DFT results

beta-WSi2, palladium replacing silicon, 1 out of 18 | PET-MAD-S 1.6 (machine-learned potential) | ΔE_sub 0.43 eV
orthorhombic RuLa2N3 (Immm, orthorhombic), carbon replacing nitrogen (next to 2 Ru), 1 out of 15 | MACE-MPA-0 (machine-learned potential) | ΔE_sub 1.50 eV
K2N2O5 (P1), F substituting for O (site 2 of 5), 1 in 20 | hybrid DFT (HSE06) | ΔE_sub -0.59 eV
orthorhombic perovskite ZnGeO3, selenium replacing zinc, 1 out of 8 | DFT (r2SCAN) | ΔE_sub 5.26 eV
Ca3Pt4Ga4 (I-42m), Al substituting for Ga, 1 in 12 | r2SCAN+SOC (remark: doubtful: it includes the strain energy of another functional's geometry) | ΔE_sub -0.30 eV
CaPt3B (P-6m2), Ga substituting for B, 1 in 6 | vdW-DF3-opt2 (remark: doubtful: it includes the strain energy of another functional's geometry) | ΔE_sub 0.01 eV
hexagonal FeMn (P-6m2, hexagonal), aluminum replacing iron, 1 out of 18 | DFT (r2SCAN) | ΔE_sub -0.72 eV
monoclinic Zn4Cd3O7 (Cm, monoclinic), aluminum replacing zinc (site 3 of 4), 1 out of 12 | BEEF-vdW (remark: doubtful: it includes the strain energy of another functional's geometry) | ΔE_sub -3.38 eV
cubic InAgPdHf (F-43m, cubic), cadmium replacing indium, 1 out of 8 | PET-OMAD-S (machine-learned potential) | ΔE_sub 0.24 eV
CaZn2GaAl (I-4m2), Mg substituting for Zn, 1 in 10 | hybrid DFT (HSE06) | ΔE_sub 0.75 eV
A15 Mo3Pt (Pm-3n), Si substituting for Pt, 1 in 8 | DFT (r2SCAN) | ΔE_sub -0.96 eV
cubic Sn2Pd3S2 (I2_13, cubic), antimony replacing tin, 1 out of 8 | DFT-PBEsol | ΔE_sub 0.29 eV